PBEsol gives YMn3Zn9 (C2/m, #12) (remark: not the ground state) an average distance from the Zn site to its first coordination shell of 2.787 angstrom.